{"compound": "NiPtMn₂", "space_group": "I4/mmm", "method": "r2SCAN", "remark": "not the ground state", "total magnetic moment per atom [μ_B/atom]": 2.29}
{"compound": "Co", "system": "slab model of the (001) surface, ca. 10 Å thick, outermost cobalt exchanged for iridium", "method": "PBEsol", "remark": "doubtful", "total magnetic moment per atom [μ_B/atom]": 1.09}
{"compound": "InTiF₄", "space_group": "P4̄3m", "system": "(110)-oriented surface, t_film = 7.3 Å", "method": "PBEsol", "total magnetic moment per atom [μ_B/atom]": 0.17}
{"compound": "Ta₂TiVO₈", "space_group": "Cm", "method": "r2SCAN", "total magnetic moment per atom [μ_B/atom]": 0.22}